Compound & Space group & System & Theory & Distance from aluminum to the furthest atom in its first coordination sphere [Å] & Mean transverse strain ε$_{trans}$ [%] \\
\hline
GaAl3N4 & Pm & -1% uniaxial strain along [100] & DFT (PBE) & 1.913 & 0.196 \\